{"compound": "rhombohedral samarium oxide fluoride (SmOF)", "space_group": "R-3m, no. 166", "system": "at 300 K", "method": "r2SCAN meta-GGA", "frequency below which heat is carried (50%) [cm-1]": 67, "frequency below which heat is carried (90%) [cm-1]": 179}
{"compound": "triclinic Ni7CoSi8", "space_group": "P-1, no. 2", "system": "at 600 K", "method": "r2SCAN meta-GGA", "frequency below which heat is carried (50%) [cm-1]": 77, "frequency below which heat is carried (90%) [cm-1]": 156}
{"compound": "hexagonal AlMnGd3S7", "space_group": "P6_3, no. 173", "system": "at 300 K", "method": "r2SCAN meta-GGA", "frequency below which heat is carried (50%) [cm-1]": 35, "frequency below which heat is carried (90%) [cm-1]": 75}
{"compound": "trigonal ScYTeO6", "space_group": "P-31c, no. 163", "system": "at 300 K", "method": "r2SCAN meta-GGA", "frequency below which heat is carried (50%) [cm-1]": 72, "frequency below which heat is carried (90%) [cm-1]": 166}